Q: What does r2SCAN with semicore states give for an O atom (bonded to 1 In and 2 Ga at 1.84 to 2.22 Å) in amorphous InGaZnO4 (defect-free, quenched sample 7) (remark: such values missed their lab check; a learned potential made the glass)?
A: The quadrupole coupling C_Q of ¹⁷O is 5.05 MHz.